Simulation summary

According to HSE06, BrCl₄Na₅ (space group R3̄m) has a calculated widest gap near the Fermi level of 5.589 eV and a calculated gap between filled and empty levels of 5.589 eV. At the PBEsol level, a neutral Cu-site vacancy (VCu) (next to 4 Al, 2 Cu and 6 Ni) in Ni-Cu-Al compound Ni₃Cu₃Al₂ (space group P4̄m2) (32-atom cell) shows a density of states within about 0.4 eV of the Fermi level of 0.388 states/eV per atom. At the PBEsol level, CrF₃ (chromium(III) fluoride) (space group R3̄c) shows a largest spin moment on one atom of 2.364 μB. Experiment gives it an ordered moment of 3 μB (rhombohedral VF3 type, for Cr, neutron diffraction). According to SevenNet-l3i5 (machine-learned potential), the (010) surface of ZrTiN2 (space group C2/m) (14.0 Å film) has a surface energy of 2.16 J/m².